Simulation summary

Crystal & Case & Theory & Remark & Effective correlation energy U_eff at charge state 0 [eV] & Effective correlation energy U_eff at charge state -1 [eV] \\
\hline
substitutional Si on an Hf site near the amorphous HfO$_{2}$/amorphous SiO$_{2}$ interface & distance to interface 2 = 0.3 Å, in a-HfO$_{2}$, O coordination number 7 & HISS & one site in one model; not converged with the cell's size; the same calculation in HSE06 missed its lab check & 5.14 & -0.75 \\